Simulation summary

Q: What does HSE06 at r2SCAN's lattice give for the carbon-tellurium pair (C_As–Te_As) in CuAu-I ordered In₀.₅Ga₀.₅As [P4̄m2] (alternating In and Ga (001) layers (actual alloy largely disordered), q = 0, point group Cs)?
A: The C–Ga separation averaged over 2 neighbours of the defect's carbon atom (64-site supercell, single-k-point sampling) is 2.027 Å.